PBEsol gives cesium sodium yttrium fluoride (space group Fm-3m) a CBM effective mass of 0.44 m_0.
PBE gives Al3In2P2As3 (space group Cm) (ε_[001] = +1.6%, uniaxial) a unit-cell edge length a of 13.64 Å, a lattice parameter b of 4.096 Å, a unit-cell edge length c of 10.25 Å, a calculated density of 4.001 g cm⁻³, an average nearest-neighbour interatomic distance of 2.458 Å and a min. Al–1NN distance of 2.370 Å.